Computed values

Formula & Symmetry & Functional & 450 nm reflectance [%] & 550 nm reflectance [%] & 633 nm reflectance [%] & 650 nm reflectance [%] \\
\hline
BaCu2Ga3 & Cmcm & r2SCAN & 58 & 59 & 60 & 60 \\
Pt2AlSn & P21/m & r2SCAN & 48 & 52 & 56 & 57 \\
Ca$_2$Pd$_3$AgSb$_4$ & P$\bar{4}$m2 & r2SCAN & 37 & 27 & 53 & 56 \\
Y$_2$Bi & P4/nmm & r²SCAN+rVV10 & 38 & 38 & 38 & 37 \\
Sr$_2$Pd$_6$AlAs & R$\bar{3}$m & r2SCAN & 49 & 51 & 51 & 52 \\
LaAlGe$_2$ & Cmcm & r2SCAN & 57 & 58 & 58 & 58 \\
Sc$_2$GaGe & Amm2 & r2SCAN & 43 & 47 & 41 & 41 \\
Hf$_3$ZrRu$_2$ & P4/mmm & r2SCAN & 52 & 54 & 57 & 57 \\
Ca$_3$MgAg$_2$ & P4/mmm & r2SCAN & 60 & 59 & 66 & 67 \\
UNI & P4/nmm & r²SCAN+rVV10 & 23 & 17 & 23 & 22 \\
MgCuSn & P6$_3$mc & r2SCAN & 61 & 46 & 46 & 44 \\
Pd$_3$GaSn$_2$ & Cmcm & r2SCAN & 54 & 58 & 63 & 63 \\
CaLaIrCu & Amm2 & r2SCAN & 50 & 50 & 49 & 50 \\
Co2PtTe6 & P-31m & r²SCAN+rVV10 & 54 & 56 & 52 & 52 \\
Ti2PtCu3 & Fddd & r2SCAN & 48 & 52 & 52 & 52 \\
MgCu4 & I4/m & r2SCAN & 49 & 69 & 87 & 89 \\
MgNi$_3$Sn$_3$ & R$\bar{3}$ & r2SCAN & 45 & 56 & 54 & 53 \\
Y$_2$ZnGa$_3$ & Fmmm & r2SCAN & 49 & 44 & 45 & 47 \\
Y$_2$Pd$_3$ & Cmce & r2SCAN & 51 & 47 & 47 & 48 \\
YMgZn4 & F-43m & r2SCAN & 77 & 72 & 75 & 74 \\
Ta$_2$PdPt$_9$ & P4/mmm & r2SCAN & 59 & 63 & 62 & 61 \\
Y6InAs2Se3 & C2/m & r²SCAN+rVV10 & 31 & 28 & 31 & 33 \\
CaAg$_4$Zn$_2$Al & R$\bar{3}$m & r2SCAN & 64 & 65 & 75 & 77 \\
Sc$_6$Au$_5$Sn & Immm & r2SCAN & 38 & 37 & 42 & 43 \\